LiAu (R-3m)
functional: SCAN
remark: doubtful: it includes the strain energy of another functional's geometry
ΔHf: -0.48 eV per atom

C15 CaPt2 (Fd-3m)
functional: PET-OMat-S (machine-learned potential)
Voigt–Reuss–Hill shear modulus: 52.63 GPa
Young's modulus (Voigt–Reuss–Hill average): 138.6 GPa
elastic stiffness c11: 181.6 GPa
elastic stiffness c12: 98.35 GPa
elastic stiffness c44: 61.58 GPa
Poisson's ratio (Voigt–Reuss–Hill average): 0.317